{"formula": "AgF", "sg": "P21/m", "xc": "DFT (r2SCAN)", "per-atom electron population of the occupied Ag(4d) states": 9.9, "barycentre of the filled part of the Ag 4d band referenced to the Fermi energy [eV]": -1.58, "per-atom electron population of the occupied F(2p) states": 5.7, "barycentre of the filled part of the F 2p band referenced to the Fermi energy [eV]": -3.99}
{"formula": "SrZnSi2", "sg": "Pnma", "xc": "DFT (r2SCAN)", "per-atom electron population of the occupied Zn(3d) states": 10, "barycentre of the filled part of the Zn 3d band referenced to the Fermi energy [eV]": -8.07, "per-atom electron population of the occupied Si(3p) states": 3.5, "barycentre of the filled part of the Si 3p band referenced to the Fermi energy [eV]": -3.55}
{"formula": "rhombohedral IrU3Rb2O12", "sg": "R-3m, #166", "xc": "DFT (r2SCAN)", "per-atom electron population of the occupied Rb(4p) states": 6.0, "centre of gravity of the occupied Rb 4p states with respect to the top of the valence band [eV]": -10.88, "per-atom electron population of the occupied U(6d) states": 1.7, "centre of gravity of the occupied U 6d states with respect to the top of the valence band [eV]": -4.50, "per-atom electron population of the occupied U(5f) states": 2.5, "centre of gravity of the occupied U 5f states with respect to the top of the valence band [eV]": -3.15}
{"formula": "trigonal GaHgLiF6", "sg": "P-31c, #163", "xc": "DFT (r2SCAN)", "per-atom electron population of the occupied Hg(5d) states": 9.9, "centre of gravity of the occupied Hg 5d states with respect to the top of the valence band [eV]": -3.22, "per-atom electron population of the occupied Ga(4s) states": 0.4, "centre of gravity of the occupied Ga 4s states with respect to the top of the valence band [eV]": -5.61, "per-atom electron population of the occupied Ga(4p) states": 0.5, "centre of gravity of the occupied Ga 4p states with respect to the top of the valence band [eV]": -3.52}
{"formula": "trigonal InCeSrCl6", "sg": "P-31c, #163", "xc": "r2SCAN+U", "per-atom electron population of the occupied Ce(5d) states": 1.5, "per-atom electron population of the occupied Ce(4f) states": 1.2, "centre of gravity of the occupied Ce 4f states with respect to the top of the valence band [eV]": -0.22, "per-atom electron population of the occupied In(5s) states": 2.0, "centre of gravity of the occupied In 5s states with respect to the top of the valence band [eV]": -2.36, "per-atom electron population of the occupied In(5p) states": 0.6}
{"formula": "Ag2AuGa", "sg": "P4/mmm", "xc": "DFT (r2SCAN)", "per-atom electron population of the occupied Ga(4p) states": 2.5, "barycentre of the filled part of the Ga 4p band referenced to the Fermi energy [eV]": -3.76}
{"formula": "orthorhombic Ga2PdHf", "sg": "Cmcm, #63", "xc": "DFT (r2SCAN)", "per-atom electron population of the occupied Ga(4p) states": 2.3, "barycentre of the filled part of the Ga 4p band referenced to the Fermi energy [eV]": -3.89}
{"formula": "hexagonal RhYP", "sg": "P-6m2, #187", "xc": "DFT (r2SCAN)", "per-atom electron population of the occupied Y(4d) states": 1.9, "barycentre of the filled part of the Y 4d band referenced to the Fermi energy [eV]": -2.81, "per-atom electron population of the occupied Rh(4d) states": 8.4, "barycentre of the filled part of the Rh 4d band referenced to the Fermi energy [eV]": -2.72, "per-atom electron population of the occupied P(3p) states": 3.7, "barycentre of the filled part of the P 3p band referenced to the Fermi energy [eV]": -3.88}